Simulation summary

- rhombohedral Ce2SeF4 in R-3m: r²SCAN+U average QTAIM atomic volume of Ce 17.5 Å3, average QTAIM atomic volume of Se 32.1 Å3, average QTAIM atomic volume of F 12.0 Å3
- orthorhombic SnAs2Te4 in Cmcm: r²SCAN+rVV10 average QTAIM atomic volume of Sn 27.0 Å3, average QTAIM atomic volume of As 20.5 Å3, average QTAIM atomic volume of Te 34.1 Å3
- monoclinic PoI in C2/m: r²SCAN+rVV10 average QTAIM atomic volume of Po 35.5 Å3, average QTAIM atomic volume of I 46.5 Å3
- KNa2IrCl6 in R3: r²SCAN+rVV10 average QTAIM atomic volume of K 20.5 Å3, average QTAIM atomic volume of Na 9.4 Å3, average QTAIM atomic volume of Ir 15.0 Å3, average QTAIM atomic volume of Cl 31.9 Å3
- cubic TmNi4In in F-43m: DFT-r2SCAN average QTAIM atomic volume of Tm 13.6 Å3, average QTAIM atomic volume of Ni 13.2 Å3, average QTAIM atomic volume of In 17.1 Å3
- Pt2SnSb3 in Pm: DFT-r2SCAN average QTAIM atomic volume of Pt 23.6 Å3, average QTAIM atomic volume of Sn 22.0 Å3, average QTAIM atomic volume of Sb 24.2 Å3
- Rb3Mn2GeBr9 in P-3m1: r²SCAN+U+rVV10 average QTAIM atomic volume of Rb 30.2 Å3, average QTAIM atomic volume of Mn 11.9 Å3, average QTAIM atomic volume of Ge 16.4 Å3, average QTAIM atomic volume of Br 37.3 Å3
- triclinic Ca3V2Si3O12 in P-1: r²SCAN+U average QTAIM atomic volume of Ca 11.1 Å3, average QTAIM atomic volume of V 7.9 Å3, average QTAIM atomic volume of Si 2.9 Å3, average QTAIM atomic volume of O 13.5 Å3
- monoclinic Ba4PI2Br in P2/m: r²SCAN+rVV10 average QTAIM atomic volume of Ba 30.9 Å3, average QTAIM atomic volume of P 43.2 Å3, average QTAIM atomic volume of I 51.6 Å3, average QTAIM atomic volume of Br 39.4 Å3
- Cu3Au-type Pt3Sn: DFT-r2SCAN average QTAIM atomic volume of Pt 17.2 Å3, average QTAIM atomic volume of Sn 13.5 Å3
- rhombohedral Mg3Ni2 in R-3: DFT-r2SCAN average QTAIM atomic volume of Mg 6.9 Å3, average QTAIM atomic volume of Ni 29.8 Å3
- HgZnTe2 in P-4m2: r²SCAN+rVV10 average QTAIM atomic volume of Hg 29.1 Å3, average QTAIM atomic volume of Zn 17.3 Å3, average QTAIM atomic volume of Te 39.3 Å3